Computed values

1. KBa2SbO5 (Immm, no. 71): DFT-r2SCAN computed band gap 3.28 eV